Simulation summary

[GGA-PBEsol] SiC in P3m1, No. 156, Re on the Si site (site 1 of 5), substituted fraction x = 1/20 (remark: doubtful: the moment doesn't fit the electron count, so bands are partly filled on this k-mesh): net spin magnetization integrated over the cell = 0.752 μ_B, maximum local spin moment = 0.528 μ_B
[SCAN] Na₂Te₃Mo₃O₁₆ in C2, No. 5, neutral native Na interstitial, 24-atom supercell: net spin magnetization integrated over the cell = 1 μ_B, maximum local spin moment = 0.676 μ_B
[r2SCAN+rVV10] ZrSe₂Br₂ in C2/m, No. 12, Nb on the Zr site, substituted fraction x = 1/10: net spin magnetization integrated over the cell = 1 μ_B, maximum local spin moment = 0.656 μ_B
[AM05] Pb7SSe4Te2 in Fmm2, In substituting for Pb (site 3 of 7), 1 in 14 (remark: doubtful): net spin magnetization integrated over the cell = 0.013 μ_B, maximum local spin moment = 0.003 μ_B
[AM05] Ga4Al2N5P in Cm, neutral Ga vacancy (site 3 of 4), 36-atom cell (remark: doubtful): net spin magnetization integrated over the cell = 1.018 μ_B
[optPBE-vdW] TlHSnF₆ in P1, No. 1, neutral Tl vacancy, 36-atom supercell: net spin magnetization integrated over the cell = 1 μ_B, maximum local spin moment = 0.429 μ_B
[r2SCAN+D3(BJ)-ATM] AgP₂VS₆, Sb on the P site in a sheet, substituted fraction x = 1/4 (remark: not the ground state): net spin magnetization integrated over the cell = 4 μ_B, maximum local spin moment = 1.838 μ_B
[r²SCAN] La₃CuSiS₇ in P6₃, No. 173, Bi on the Si site, substituted fraction x = 1/4: net spin magnetization integrated over the cell = 1 μ_B, maximum local spin moment = 0.203 μ_B